Computed values

compound & symmetry & system & theory & remark & result & lab value \\
\hline
Zn4LaCd & P4/mmm & - & AM05+SOC & - & mean density of states in a window of roughly ±0.2 eV centred on E$_{F}$ 0.436 states/eV per atom & - \\
theta-Al2Cu & I4/mcm & - & HISS & - & mean density of states in a window of roughly ±0.4 eV centred on E$_{F}$ 0.276 states/eV per atom & - \\
rocksalt SnTe & - & +2% (111) biaxial strain, out-of-plane dimension fixed & HISS+SOC & doubtful: the gap is so narrow that the bands may be crossed or inverted & computed min. direct gap 0.166 eV & unstrained SnTe (Fm-3m): band gap = 0.18 eV \\
tetragonal barium iridium zinc nitride (Ba$_{2}$IrZnN) & P4/mmm, tetragonal & - & hybrid DFT (HSE06) & - & cell volume per atom 25 A^3/atom & - \\
Rb2TeF4Br2 & I4/mmm & - & DFT (PBEsol) & - & low-frequency dielectric constant 8 & - \\
trigonal intermetallic SrErAu$_{2}$Ga$_{2}$ & P$\bar{3}$m1, trigonal & - & MACE-MPA-0 (machine-learned potential) & - & cell volume per atom 23 A^3/atom & - \\
rhombohedral intermetallic Nb$_{2}$Mo$_{3}$ & R$\bar{3}$m, rhombohedral & under 4 GPa pressure & DFT (PBEsol) & - & lowest zone-centre optic mode frequency (negative when imaginary) 203.6 cm^-1 & - \\
trigonal InGa$_{3}$Te$_{2}$S$_{2}$ & P3m1, trigonal & - & rVV10 & - & lowest zone-centre optic mode frequency (negative when imaginary) 19.83 cm^-1 & - \\
rhombohedral cesium rubidium sodium arsenide (CsRb$_{2}$Na$_{3}$As$_{2}$) & R$\bar{3}$m, rhombohedral & - & DFT (PBEsol) & - & cell volume per atom 37 A^3/atom & - \\
brookite TiO$_{2}$ & - & [100], [001] shear strain component = +2.25% & hybrid DFT (HSE06) & without LO-TO splitting & highest optical phonon frequency at Γ 882 cm^-1 & unstrained TiO2 (rutile, P42/mnm): highest zone-centre phonon = 826 cm⁻¹ (single crystal, B2g mode) \\
tetragonal Pb$_{4}$S$_{2}$SeTe & I$\bar{4}$m2, tetragonal & under 0.5 GPa pressure & DFT (r2SCAN) & - & computed electronic band gap 0.4 eV & - \\
tetragonal intermetallic SrMgAgSn$_{2}$ & I$\bar{4}$m2, tetragonal & -3% uniaxial deformation along [001] & HSE03 & - & computed electronic band gap 0.0 eV & - \\
Mg2La2Au2Si3Ge & C2 & - & vdW-DF2 & - & computed electronic band gap 0.0 eV & - \\
ZrTiPt & P4/nmm & - & hybrid DFT (HSE06) & - & computed electronic band gap 0.0 eV & - \\
tetragonal yttrium cobalt platinum boride (Y$_{2}$CoPtB) & P4/mmm, tetragonal & biaxially strained by +3% in the (110) plane & DFT (r2SCAN) & without LO-TO splitting & highest optical phonon frequency at Γ 640 cm^-1 & - \\
monoclinic intermetallic Mg$_{6}$IrRh$_{2}$Cu$_{3}$ & C2/m, monoclinic & under 12 GPa pressure & LDA (VWN) & - & mean density of states in a window of roughly ±0.4 eV centred on E$_{F}$ 0.315 states/eV per atom & - \\